Computed values

TaAg3Pt5 (Imm2) by PET-OMAD-S (machine-learned potential) (remark: doubtful: the cell and its end members may not have kept one structure) => energy of mixing from TaPt8 and TaAg8 in the I4/mmm structure -8.433 meV/atom